optB86b-vdW predicts that the hafnium tantalum selenide HfTaSe [P4/nmm] has a density of 12.32 g/cm³, an energy above competing phases of 49 meV/atom and a states at Fermi level of 0.66 per eV per atom. When In2O3 (Ia-3) is measured, the density is 7.17 g/cm³ (bixbyite, theoretical (X-ray) density) and the cohesive energy is 2152 kJ/mol (cubic, atomization energy at 0 K). r²SCAN gives c-In2O3 a density of 7.03 g/cm³, an energy above competing phases of -516 meV/atom and a cohesive energy of 4.50 eV/atom. r2SCAN+rVV10 predicts that the scandium gallium phosphide Sc2GaP [Cmcm] has a density of 4.10 g/cm³, an energy above competing phases of 9 meV/atom, a cohesive energy of 4.94 eV/atom and a states at Fermi level of 0.47 per eV per atom. Experiment gives Sc2SiO5 (C2/c) a density of 3.52 g/cm³ (monoclinic C2/c, single crystal). r²SCAN gives X2-Sc2SiO5 [C2/c] a density of 3.51 g/cm³, an energy above competing phases of 15 meV/atom and a cohesive energy of 6.92 eV/atom. r²SCAN gives the magnesium niobium oxide Mg3Nb6O11 [P-3m1] a density of 5.66 g/cm³, an energy above competing phases of -18 meV/atom and a cohesive energy of 6.43 eV/atom. r²SCAN predicts that the calcium cadmium sulfide Ca4CdS5 [R3m] has a density of 2.41 g/cm³, an energy above competing phases of 272 meV/atom and a cohesive energy of 4.28 eV/atom. r²SCAN gives NbVP [Pnma] a density of 6.94 g/cm³, an energy above competing phases of -87 meV/atom, a cohesive energy of 5.82 eV/atom and a states at Fermi level of 0.60 per eV per atom. r²SCAN predicts that LaMgAg intermetallic [P-62m] has a density of 5.71 g/cm³, an energy above competing phases of -18 meV/atom, a cohesive energy of 3.11 eV/atom and a states at Fermi level of 1.04 per eV per atom. Experimentally, CsNO3 (α) has a density of 3.685 g/cm³ (293 K). r²SCAN gives CsNO3 [Pmmn] a density of 3.69 g/cm³, an energy above competing phases of -142 meV/atom and a cohesive energy of 3.87 eV/atom. As measured, Pd2Si (hexagonal, large cell, P-62m) has a density of 9.46 g/cm³. r²SCAN gives Pd2Si [I4/mmm] a density of 8.71 g/cm³, an energy above competing phases of 61 meV/atom, a cohesive energy of 4.91 eV/atom and a states at Fermi level of 0.36 per eV per atom. r²SCAN predicts that Ta7Cr intermetallic [R-3m] has a density of 15.62 g/cm³, an energy above competing phases of 66 meV/atom, a cohesive energy of 7.34 eV/atom and a states at Fermi level of 1.02 per eV per atom. r²SCAN predicts that CsCl-type AgZn has a density of 9.29 g/cm³, an energy above competing phases of 17 meV/atom, a cohesive energy of 2.20 eV/atom and a states at Fermi level of 0.23 per eV per atom. r²SCAN predicts that Sc7NCl12 [R-3] has a density of 2.94 g/cm³, an energy above competing phases of 0 meV/atom, a cohesive energy of 4.66 eV/atom and a states at Fermi level of 0.16 per eV per atom. r²SCAN predicts that double perovskite La2MgIrO6 has a density of 7.88 g/cm³, an energy above competing phases of -17 meV/atom and a cohesive energy of 6.15 eV/atom. r2SCAN+U gives Mg4Co3Al2Sn3O16 [Cm] a density of 4.99 g/cm³ and an energy above competing phases of 136 meV/atom. As measured, MgF2 (P42/mnm) has a cohesive energy of 5.08 eV per atom. As measured, MgF2 (sellaite, P42/mnm) has a density of 3.177 g/cm³ (X-ray). r²SCAN gives MgF2 [Pa-3] a density of 3.44 g/cm³, an energy above competing phases of 57 meV/atom and a cohesive energy of 4.93 eV/atom. r²SCAN predicts that ScAg2In4 intermetallic [I4/mmm] has a density of 7.75 g/cm³, an energy above competing phases of 183 meV/atom, a cohesive energy of 2.84 eV/atom and a states at Fermi level of 0.46 per eV per atom. r²SCAN predicts that Sr2Pd2Ag15 intermetallic [R-3m] has a density of 8.93 g/cm³, an energy above competing phases of 44 meV/atom, a cohesive energy of 3.01 eV/atom and a states at Fermi level of 0.31 per eV per atom. r²SCAN gives the niobium nitride Nb3N2 [R-3c] a density of 8.20 g/cm³, an energy above competing phases of 34 meV/atom, a cohesive energy of 6.91 eV/atom and a states at Fermi level of 0.51 per eV per atom. r²SCAN predicts that the scandium cobalt silicide Sc3CoSi3 [C2/m] has a density of 3.97 g/cm³, an energy above competing phases of -4 meV/atom, a cohesive energy of 5.24 eV/atom and a states at Fermi level of 0.44 per eV per atom. r2SCAN+rVV10 predicts that Sc4Ru3Ga intermetallic [R-3m] has a density of 6.91 g/cm³, an energy above competing phases of 6 meV/atom, a cohesive energy of 5.64 eV/atom and a states at Fermi level of 0.48 per eV per atom. r2SCAN+rVV10 predicts that beta-HfMo2O8 [C2/c] has a density of 5.92 g/cm³, an energy above competing phases of -3 meV/atom and a cohesive energy of 6.34 eV/atom. Measurements on Mg2Ga (P-62c) find a density of 3.25 g/cm³ (single crystal, X-ray density). r²SCAN predicts that Mg2Ga [P-62c] has a density of 3.35 g/cm³, an energy above competing phases of -6 meV/atom, a cohesive energy of 2.24 eV/atom and a states at Fermi level of 0.28 per eV per atom. r²SCAN gives Na6TeO6 [R-3] a density of 3.57 g/cm³, an energy above competing phases of -31 meV/atom and a cohesive energy of 3.63 eV/atom. r2SCAN+rVV10 predicts that Hg2CdSe3 [Imm2] has a density of 7.21 g/cm³, an energy above competing phases of 20 meV/atom and a cohesive energy of 2.21 eV/atom. r²SCAN predicts that the yttrium scandium oxide YSc4O [Cmcm] has a density of 3.75 g/cm³, an energy above competing phases of 134 meV/atom, a cohesive energy of 4.79 eV/atom and a states at Fermi level of 0.89 per eV per atom. r2SCAN+rVV10 predicts that Ba3BiBO3 [P6_3/mmc] has a density of 5.67 g/cm³, an energy above competing phases of -42 meV/atom and a cohesive energy of 5.54 eV/atom. PBE0 predicts that the barium dysprosium zinc oxide Ba5Dy8Zn4O21 [I4/m] has a density of 7.97 g/cm³ and an energy above competing phases of 0 meV/atom. r2SCAN+U gives the nickel tin fluoride NiSnF4 [P-1] a density of 5.24 g/cm³ and an energy above competing phases of 22 meV/atom. r²SCAN predicts that AuCu3-type YSn3 has a density of 7.14 g/cm³, an energy above competing phases of 82 meV/atom, a cohesive energy of 3.87 eV/atom and a states at Fermi level of 0.60 per eV per atom. r2SCAN+rVV10 predicts that MgRhBi [Pnma] has a density of 8.95 g/cm³, a cohesive energy of 3.63 eV/atom and a states at Fermi level of 0.52 per eV per atom. r²SCAN predicts that the radium tin oxide RaSnO3 [R-3m] has a density of 8.14 g/cm³, an energy above competing phases of 57 meV/atom and a cohesive energy of 4.96 eV/atom.